Calculated properties

## W diffusion along the Σ3 (110) twist grain boundary in bcc Mo
RPBE results
remark: the same calculation in r2SCAN missed its lab check
segregation energy from its most stable site in bulk Mo (negative if bound): 0.01 eV